Calculated properties

Formula, System, Theory, Remark, Result
crystalline InGaZnO₄ (R3m) at a substitutional Sn doping level of 3.1×10²¹/cm³ (Ga-site fraction 25%), "crystal with Ga and Zn in separate layers, periodic array of neutral dopants, at the undoped r2SCAN lattice, no spin-orbit coupling", HSE06 on r2SCAN geometries, not checked against measurements, electron–dopant scattering potential (rms matrix element × cell volume) for states 1.12 Å⁻¹ apart and 2.69 eV from the band edge 110 eV Å³
Si3Ge (P-4m2) with As on 12.5% of the Ge sites (1.5×10²¹ cm⁻³), "ordered alloy, periodic array of neutral dopants, at the undoped r2SCAN lattice, no spin-orbit coupling", r2SCAN, not checked against measurements, electron–dopant scattering potential (rms matrix element × cell volume) for states 1.14 Å⁻¹ apart and 0.20 eV from the band edge 63 eV Å³